Simulation summary

formula, symmetry, case, expt., method, remark, electron work function [eV]
LaC8, P6/mmm, "(10-11) surface, 9.5 Å film", -, DFT (PBEsol), -, 1.98
Ir5InAl4, P4/mmm, "(110) surface plane, 8.4 Å thick", -, optPBE-vdW, -, 5.11
In2PSb, P-3m1, "(10-10) surface plane, 3.4 Å thick", -, HISS, doubtful, 4.73
HfTiS2Se2, C2/m, "two-dimensional (2D) nanosheet, N = 2 layers", -, DFT-LDA, doubtful, 5.76
Pd4Au4Bi, I4/mmm, "(100) surface, 8.7 Å film", -, vdW-DF-C09, -, 4.75
Y5N, R-3m, "(11-20) surface plane, 6.9 Å thick", -, r2SCAN+SOC, -, 2.98
Ru5Ir, P-62m, "(10-10) surface, 12.1 Å film", -, DFT (PBEsol), -, 4.48
fluorite-type AuGa2, -, "(111) surface plane, 7.0 Å thick", -, r2SCAN meta-GGA, -, 4.25
Hf4ZrCo5, P4/mmm, "(110) surface plane, 8.8 Å thick", -, DFT (PBEsol), -, 3.96
CrSi2, Fddd, "(010) surface plane, 9.5 Å thick", CrSi2 (P6222): work function = 3.7 eV, LAK, doubtful, 4.59
Ag4SnSb, P4/mmm, "(110) surface plane, 5.2 Å thick", -, DFT (PBEsol), -, 4.50
HfTiSi4, F222, "(110) surface, 8.4 Å film", -, r2SCAN meta-GGA, -, 4.12